DFT results

Calculations on polar orthorhombic (Pca21) HfO2 with La on 6.25% of the cation sites and Nb on 6.25% of the cation sites (clamped to the polar phase's (001) plane at 0% biaxial strain, in its own lowest orientation, one quasi-random Hf28La2Nb2O64 cell) with r2SCAN (remark: not checked against measurements) yield a computed band gap (counting any defect levels) of 3.50 eV.

With r2SCAN+rVV10, we obtain for Cd-doped layered hexagonal ZnO (25% of cation sites, layers held flat) (ε_xx = ε_yy = -3% referred to the wurtzite phase's (0001) plane, one SQS realization, Zn36Cd12O48) (remark: the same calculation in HSE06 missed its lab check) a computed band gap (counting any defect levels) of 0.77 eV.

Calculations on perovskite BaTiO3 with 1 C for Ti in 8 formula units (stress-free, space group R3m) with DD-PBE0 on r2SCAN+rVV10 geometries (remark: not checked against measurements; functionals give different forms of the perovskite cell) yield a computed band gap of 4.12 eV.

With r2SCAN+rVV10, we obtain for Fe-doped layered hexagonal GaN (4.17% of cation sites, layers held flat) (fully relaxed Ga46Fe2N48 supercell, one special quasi-random structure) (remark: the same calculation in HSE06 missed its lab check) a computed band gap (counting any defect levels) of 1.54 eV.

Calculations on magnesium and niobium co-doped ZrO2, monoclinic P21/c polymorph, 6.25% and 12.5% of cation sites respectively (fully relaxed Zr26Nb4Mg2O64 supercell, one special quasi-random structure) with HSE06 (remark: not checked against measurements) yield a computed band gap (counting any defect levels) of 4.65 eV.

With HSE06 on r2SCAN+rVV10 geometries, we obtain for wurtzite-type AlN with iron substituted on 16.7% of the cation sites (stress-free, single Al40Fe8N48 special quasirandom structure, lowest-barrier path found without constraints for polarization reversal in 48 formula units) (remark: an electronic state is unsure) a computed band gap (at the transition state) of 2.35 eV.

Calculations on defective SrZrO3 in the perovskite structure with 1 O vacancy and 2 Zr-site Ga per 8 f.u. (lowest-energy arrangement found, fully relaxed cell, Amm2) with PBEsol (remark: not checked against measurements; its symmetry isn't settled) yield a computed band gap of 3.12 eV.

Calculations on SrTiO3 (perovskite, 8 f.u.) with 1 Bi-for-Sr and 1 Na-for-Sr substitutions (most favorable arrangement found, P1 symmetry, no external stress) with r2SCAN+rVV10 (remark: not checked against measurements; functionals give different space groups) yield a computed band gap of 2.43 eV.

With r2SCAN, we obtain for non-polar orthorhombic (Pbcn) Hf0.75Zr0.25O2 with La on 6.25% of the cation sites and compensating vacancies on 1.56% of the O sites (stress-free, one quasi-random Hf23Zr7La2O63 cell) (remark: not checked against measurements) a computed band gap (counting any defect levels) of 3.86 eV.

With PBEsol, we obtain for antipolar orthorhombic (Pbca) HfO2 with Y on 12.5% of the cation sites and compensating vacancies on 3.12% of the O sites, with the dopants clustered on neighbouring sites (Hf28Y4O62 supercell, zero stress) (remark: not checked against measurements) a computed band gap (counting any defect levels) of 4.03 eV.

With HSE06 on r2SCAN+rVV10 geometries, we obtain for zinc blende AlN with Be on 8.33% of the cation sites and Hf on 8.33% of the cation sites (stress-free, one quasi-random Al40Be4Hf4N48 cell) (remark: this method missed its lab check) a computed band gap (counting any defect levels) of 3.68 eV.

Calculations on a parallel bilayer of CdI2-type ZnCl2 on GaS in AbbA BcA stacking (stacking written from the bottom layer up, anion sites capitalized, lattice mismatch fully accommodated by strain) with HSE06 on r2SCAN+rVV10 geometries (remark: not checked against measurements) yield a computed band gap of 3.26 eV.